crystal	case	method	remark	result
Si–Cl bond-breaking reaction of SiCl3-Cl with HF in water	3 further explicit waters, etchant at 1 mol/L, associative path	ωB97M-V/SMD//B3LYP-D4	this method missed its lab check; the change with temperature is unreliable	overall free-energy barrier ΔG‡ (80 °C, largest climb from the reactants or any earlier minimum) 68.0 kJ mol⁻¹; lg(k/s⁻¹) per bond from Eyring theory at 80 °C and c(etchant) = 1 mol/L 2.8
amorphous Ga2O3	O atom (neighbours Ga at 1.90 Å (which has 4 O), Ga at 1.93 Å (4 O), Ga at 1.99 Å (4 O); 2.31 Å from the defect) at an O vacancy holding one H (charge +1; as H on metal; the missing O was bonded to 3 Ga; nearest metals Ga at 1.7 Å, Ga at 2.0 Å, Ga at 2.0 Å, Ga at 2.9 Å and Ga at 3.1 Å)	HSE06 ΔSCF on r2SCAN geometries	not checked against measurements; a learned potential made the glass; without the cell's charged background, about 0.2 eV higher per unit of positive charge	E_B(O 1s) − ⟨E_B(O 1s, defect-free film)⟩ 1.24 eV
reaction Ru(acac)2* + O* → Ru(acac)* + CH3C(O)2CHC(CH3)O* on Ru(0001)	acac: acetylacetonate	harmonic transition-state theory on RPBE//rev-vdW-DF2	only an estimate, as no saddle converged	log10 of the forward rate constant in s⁻¹ at 200 °C, per site at unit coverages -3.5; log10 of the forward rate constant in s⁻¹ at 300 °C, per site at unit coverages 0.2; log10 of the forward rate constant in s⁻¹ at 400 °C, per site at unit coverages 2.7; lg(k_rev/s⁻¹) at 300 °C, site-normalised, unit coverages -2.3
a single W adatom on Mo(110) with In in a quarter of its top layer	-	transition-state theory on r2SCAN+rVV10	not checked against measurements; the added element's arrangement is assumed	single-path hopping rate in the most favourable direction at 25 °C 1.8e-26 s⁻¹; single-path hopping rate in the most favourable direction at 100 °C 1.1e-18 s⁻¹; single-path hopping rate in the most favourable direction at 250 °C 7.8e-10 s⁻¹; single-path hopping rate in the most favourable direction at 400 °C 6.4e-05 s⁻¹
gaseous HfF4(PMe3)⁺	doublet, cation of: tetrafluoro(trimethylphosphine)hafnium	ωB97X-D3(BJ)	-	maximum Hirshfeld N_α − N_β on one F atom 0.02; trimethylphosphine ligand spin population (Hirshfeld analysis) 0.88
the reaction CH2C* → CH2* + C* on Si-terminated CoSi2(111)	-	harmonic transition-state theory on r2SCAN+rVV10//rev-vdW-DF2	the same calculation in rev-vdW-DF2 missed its lab check on barriers; the surface itself rearranges	log10(k_f/s⁻¹) at 200 °C -1.7; log10(k_f/s⁻¹) at 300 °C 0.7; log10(k_f/s⁻¹) at 400 °C 2.4; lg(k_rev/s⁻¹) at 300 °C, site-normalised, unit coverages 7.4
freestanding anatase (I41/amd) TiO2 (100) slab with 8 cation layers	2×1 cell, with 2 H2O taken up on each face per 72 Å² cell	r2SCAN on r2SCAN+rVV10 geometries	the same calculation in r2SCAN+rVV10 missed its lab check	γ_surf (mean of both faces, relative to the crystal and free H2O at 0 K) 0.38 J/m²; adsorption energy per H2O relative to the bare film (negative if favorable) -0.913 eV
gas-phase dissociation NEtMe → NEt + CH3	parent molecule: ethylmethylaminyl radical	PBE0-D3(BJ)//ωB97X-D3(BJ)	not checked against measurements	bond dissociation energy at 0 K 3.11 eV